Computed values

ordered ZnSe<sub>0.5</sub>S<sub>0.5</sub> [P3m1] (P3m1 order with 12% unlike pairs) was studied in MACE-MPA-0 (machine-learned potential), where its formation energy per atom equals -0.8 eV/atom.

Ta<sub>2</sub>CrB<sub>2</sub> [P4/mbm] was studied in DFT-PBE, where its formation energy per atom equals -0.7 eV/atom.

Within DFT-PBEsol, Cd4SnSe4Te [R3m] is found to have a formation energy per atom of -0.5 eV/atom.

ReTcO<sub>6</sub> [P4/mmm] was studied in LAK (remark: doubtful: it includes the strain energy of another functional's geometry), where its formation energy per atom equals -1.7 eV/atom.

Zn<sub>5</sub>SSe<sub>2</sub>Te<sub>2</sub> [R3m] was studied in optB88-vdW, where its formation energy per atom equals -0.5 eV/atom.

LaZrNO<sub>2</sub> [Pmma] was studied in DFT-PBEsol, where its formation energy per atom equals -2.8 eV/atom.

Within DFT-PBEsol, Fe<sub>2</sub>Co<sub>2</sub>Pt [R3m] is found to have a formation energy per atom of 0.1 eV/atom.

Within PBE+rVV10L, Mn<sub>2</sub>FePt [P4/mmm] is found to have a formation energy per atom of -0.1 eV/atom.

CoPtCu [I4mm] was studied in PET-OMat-S (machine-learned potential), where its formation energy per atom equals 0.0 eV/atom.

Within PET-OMat-S (machine-learned potential), ordered Sn<sub>0.6</sub>Ge<sub>0.2</sub>Si<sub>0.2</sub> [R3m] is found to have a formation energy per atom of 0.1 eV/atom.

Within PET-OMat-S (machine-learned potential), FeIr<sub>2</sub>Ni [P4/mmm] (remark: not the ground state) is found to have a formation energy per atom of 0.0 eV/atom.

HfFeP [Pnma] was studied in DFT-PBE, where its formation energy per atom equals -1.1 eV/atom.

Within MACE-MPA-0 (machine-learned potential), MnFeCr<sub>4</sub>S<sub>8</sub> [F-43m] (remark: not the ground state) is found to have a formation energy per atom of -0.6 eV/atom.

ordered In<sub>0.5</sub>Ga<sub>0.5</sub>Se [I222] was studied in SevenNet-l3i5 (machine-learned potential), where its formation energy per atom equals -0.4 eV/atom.

CoAgAl [P3m1] was studied in SevenNet-0 (machine-learned potential), where its formation energy per atom equals 0.0 eV/atom.

Within WC, cubic perovskite BaGeO<sub>3</sub> [Pm-3m] (started as Pm-3m) is found to have a formation energy per atom of -2.3 eV/atom.